RPBE predicts that CaPdSi (No. 14) (compare: mixture) has a volume in RPBE of 20.48 Å³ per atom and a formation energy in RPBE of -0.749 eV per atom.